{"formula": "antiperovskite Ca₃SnO", "case": "uniaxial strain ∥ [111]: -4.5%, transverse dimensions constant", "xc": "r2SCAN0", "computed min. direct gap [eV]": 1.146, "strain energy [meV atom⁻¹]": 22.93, "applied uniaxial stress (σ > 0 for tension) [GPa]": -7.281}
{"formula": "CuPt-ordered Ga₂PAs", "xc": "DFT (LDA)", "computed min. direct gap [eV]": 0.972, "experiment": "GaP0.5As0.5 (alloy, F-43m): smallest direct gap = 2.04 eV (polycrystal, 1e+17 carriers per cm³, 300 K, electroreflectance)"}
{"formula": "Cs₃RbTe₂", "sg": "P-4m2, tetragonal", "xc": "r2SCAN0", "computed min. direct gap [eV]": 3.359}
{"formula": "rhombohedral perovskite LaAlO₃", "case": "+2.4% [1-100] uniaxial strain", "xc": "DFT-PBEsol", "computed min. direct gap [eV]": 3.586, "experiment": "unstrained LaAlO3 (perovskite, R-3c): band gap = 5.6 eV"}